Simulation summary

TiW6Re3 [R-3m, #166] by r2SCAN => width of the spectral range with hyperbolic behavior 0.00 eV, C*_ab 2, perceptual lightness L* 77, redness (a*) 2, CIE 1976 colour parameter b* 0.0, smallest principal plasma frequency ħω_p 4.14 eV